Simulation summary

N12 run on MgCu2SiS4 (I-42m) (remark: without LO-TO splitting) finished: highest zone-center phonon = 514 cm-1
PET-OMat-S (machine-learned potential) run on NdAgIn3 (I4mm) (remark: without LO-TO splitting) finished: highest zone-center phonon = 195 cm-1
PBEsol run on Nb4Mn3Fe (Pmmm), (010) biaxial strain, ε = +0.8% finished: volume = 13.9 Å³/atom
SevenNet-0 (machine-learned potential) run on NbNiSi (P4/nmm) finished: elastic Debye temperature = 342.1 K
MS2 run on CoCu5 (C2/m), in the unit cell of CoNi5 finished: magnetic moment = 0.28 μB/atom
LDA run on C30H36Br2N2S4 (P-1) finished: electron effective mass = 1.89 m_e
PBEsol run on GdNi4Ga2Al (R-3m) finished: lowest optical phonon at the zone centre (negative if imaginary) = 86.67 cm⁻¹
SevenNet-0+D3(BJ) (machine-learned potential) run on C9Cl5N (P-1) finished: formation energy = 0.20 eV/atom
MACE-MPA-0 (machine-learned potential) run on InAl2Sb3 (Imm2), under +2.25% shear between [010] and [100] (remark: without LO-TO splitting) finished: highest zone-center phonon = 286 cm-1
vdW-DF run on La3RuGa (Fmmm), under +4.5% shear between [001] and [100] finished: calculated band gap = 0.00 eV
HSE12 run on C6H9N3S2 (P2_1), (001) biaxial strain, ε = +1.2% finished: calculated band gap = 3.23 eV
OFR2 run on CrRh (Pmma) finished: calculated band gap = 0.00 eV